DFT results

Formula & Case & Theory & Remark & Initial-state ΔBE(O 1s) vs. the O mean in the defect-free film [eV] & Initial-state O 1s core-level binding energy shift relative to the same atom in the defect-free structure [eV] \\
\hline
low-density a-InGaZnO$_4$ (ρ = 5.24 g/cm³) & O atom (bonded to 1 In and 3 Zn; 3.66 Å from the defect) at an O vacancy holding one H (charge -1; as H on metal; the missing O was bonded to 1 In, 1 Ga and 1 Zn; nearest metals Zn at 1.5 Å, Ga at 1.9 Å, In at 2.2 Å, Zn at 2.7 Å and In at 3.1 Å) & r²SCAN & not checked against measurements; a learned potential made the glass; metals trap two of the electrons, and in HSE06 such forms are almost never as stable as charge +1; without the cell's charged background, about 0.2 eV higher per unit of positive charge; with the core hole its sign may differ & 0.23 & -0.03 \\